Crystal & System & Functional & Remark & Result \\
\hline
hydrolysis of the In–N bond in the InN cluster model In(OH)F(H2O)-NHIn(OH)2(H2O) by H2O in aqueous solution & hydrolysis in pure water, 3 additional explicit water molecules & ωB97M-V/C-PCM//B3LYP-D4 & this method missed its lab check; includes the metal's uptake of water; the metal may hold too few waters; forms with a further bridge, which can be much lower, were left out & reactant-complex free energy at 25 °C, referenced to the free reactants -68.4 kJ/mol; ΔGTS (relative to separated reactants, In-N breaking, H transfer, T = 25 °C) -2.3 kJ/mol \\
wet-etch step hydrolysing the Ge-H bond of GeH2(GeH3)-H (Ge cluster model) with water and assisting NH3 & with 3 extra water molecules treated explicitly, 1 mol L⁻¹ etchant, direct pathway involving no adduct & ωB97M-V/C-PCM//B3LYP-D4 & this method missed its lab check & reactant-complex free energy at 25 °C, referenced to the free reactants 41.8 kJ/mol; ΔG‡ vs. separated reactants (Ge–O formation, Ge–H cleavage, H transfer, 25 °C) 159.4 kJ/mol; Gibbs free energy of the product complex relative to the separated reactants at 25 °C 35.2 kJ/mol \\